First-principles data

With GGA-PBE, we obtain for Li2 Pd1 Te1 (space group P6<sub>3</sub>/mmc, hexagonal) a magnetization M of 0.00 Bohr magnetons per atom.
With PBEsol+U+V, we obtain for Fe3 O6 Rb1 (space group P6<sub>3</sub>/m, hexagonal) (element: Fe) a mean Hubbard parameter U from linear-response calculations of 6.66 eV, an average metal–ligand intersite Hubbard V from linear response of 1.16 eV and a PBEsol+U+V d-orbital weight at the VBM of 16 %.
With r2SCAN+rVV10, we obtain for Rb2ReI6 (space group Fm-3m) a density ρ of 5.20 g/cm3, an energy relative to competing phases of -24 meV/atom and a cohesive energy per atom of 2.87 eV/atom.
Calculations on B5 C1 Sc2 Ti1 (space group Amm2, orthorhombic) with r2SCAN+rVV10 yield an enthalpy of formation of -0.92 eV/atom.